Calculations on C15 ScAl2 (Fd-3m) with revTPSS yield an average volume per atom of 17.9 Å³ per atom.